rhombohedral CaBiSbTiO6 [R3] by MACE-MPA-0 (machine-learned potential) (remark: doubtful: the cell is unstable against strain in DFT) => shear modulus (Hill average) 17.27 GPa, Young's modulus (Hill average) 46.32 GPa, elastic constant C11 119.2 GPa, elastic constant C12 84.65 GPa, elastic constant C13 8.73 GPa, elastic constant C33 58.72 GPa
monoclinic Ta2AgPd3 [Pm] by SevenNet-0 (machine-learned potential) => shear modulus (Hill average) 37.57 GPa, Young's modulus (Hill average) 105.2 GPa, highest zone-centre vibration of the computed cell 185.3 cm⁻¹, Poisson's ratio (Hill average) 0.401, longitudinal speed of sound in a polycrystal 4.129 km/s, transverse speed of sound in a polycrystal 1.680 km/s
rhombohedral SnSiO3 [R-3] by DFT-LDA (remark: doubtful: it relaxed to a cell whose proportions differ from the given one's by over 8%) => shear modulus (Hill average) 45.02 GPa, Young's modulus (Hill average) 107.7 GPa, elastic constant C11 261.2 GPa, elastic constant C12 75.78 GPa, elastic constant C13 13.71 GPa, elastic constant C33 35.86 GPa
rhombohedral Ba2SrCa3As6 [R32] by DFT-LDA => shear modulus (Hill average) 26.45 GPa, Young's modulus (Hill average) 66.97 GPa, highest zone-centre vibration of the computed cell 234.1 cm⁻¹, energy of mixing from BaCaAs2 and SrCaAs2 in the P-6m2 structure 6.700 meV/atom, Poisson's ratio (Hill average) 0.266, longitudinal speed of sound in a polycrystal 4.284 km/s
rhombohedral CuSiBiS [R3m] by PET-OMAD-S (machine-learned potential) => shear modulus (Hill average) 22.37 GPa, Young's modulus (Hill average) 59.17 GPa, elastic constant C11 102.6 GPa, elastic constant C12 41.68 GPa, elastic constant C13 27.54 GPa, elastic constant C33 102.8 GPa
orthorhombic Nb11Cu [Immm] by SevenNet-0 (machine-learned potential) => shear modulus (Hill average) 12.72 GPa, Young's modulus (Hill average) 37.20 GPa, Poisson's ratio (Hill average) 0.463, longitudinal speed of sound in a polycrystal 4.682 km/s, transverse speed of sound in a polycrystal 1.229 km/s, elastic Debye temperature 159.8 K
tetragonal Zr4N3 [I4/mmm] by PET-MAD-S 1.6 (machine-learned potential) => shear modulus (Hill average) 123.9 GPa, Young's modulus (Hill average) 305.4 GPa, elastic constant C11 394.1 GPa, elastic constant C12 80.27 GPa, elastic constant C13 94.85 GPa, elastic constant C33 382.3 GPa
Mg3HgSSe3 [Amm2] by MACE-MPA-0 (machine-learned potential) => shear modulus (Hill average) 17.19 GPa, Young's modulus (Hill average) 45.92 GPa, highest zone-centre vibration of the computed cell 308.6 cm⁻¹, Poisson's ratio (Hill average) 0.336, longitudinal speed of sound in a polycrystal 4.095 km/s, transverse speed of sound in a polycrystal 2.034 km/s